First-principles data

| compound | system | theory | remark | ¹¹⁵In C_Q [MHz] | quadrupolar asymmetry |
|---|---|---|---|---|---|
| amorphous InGaZnO4 of low density (5.53 g/cm³) | In atom (with a share of the trapped electrons; neighbours O at 2.10, 2.18, 2.34 and 2.35 Å; nearest metal In at 3.03 Å; 3.65 Å from the defect) at interstitial H (charge -1; as a hydroxyl; nearest metals Ga at 2.4 Å, In at 2.8 Å, In at 2.8 Å, Ga at 2.9 Å and Zn at 2.9 Å) | r²SCAN | such values missed their lab check, which had only other elements; a learned potential made the glass; it may ionize in a larger cell; metals trap two of the electrons, and in HSE06 such forms are almost never as stable as charge +1; includes a lasting rearrangement of the glass | -354 | 0.12 |